Computed values

Crystal	Symmetry	Case	Functional	Theoretical bandgap [eV]
rhombohedral InScSeTe₂	#166	-	HSE06+D3(BJ)	0.00
tetragonal Nb₃Ni₄	#139	under biaxial strain of +0.75% in the (110) plane	r2SCAN meta-GGA	0.00
monoclinic ordered Hf₀.₅Ti₀.₅SSe	#8	-	HSE12s	0.81
tetragonal Fe₃Rh₄Si	#139	-	HSE06 hybrid DFT	0.00
trigonal F₆Re	#162	-	DFT-LDA	0.00
triclinic C₁₀H₆S₂	#2	-	r2SCANh	3.33
rhombohedral ordered GeS₀.₅Te₀.₅	#160	-	HSE06@PBE	0.51
orthorhombic In₂O₅Pb₂	#71	-	evGW0@PBEsol	2.27
monoclinic CoHf₄Se₈	#12	-	HISS	0.00
trigonal Ge₇Nb₁₀	#162	-	GGA-PBEsol	0.00
hexagonal B₂Co₃Zr	#191	-	HSE06 hybrid DFT	0.00
orthorhombic B₃Co₆GeHf₃Si₂	#42	-	HISS	0.00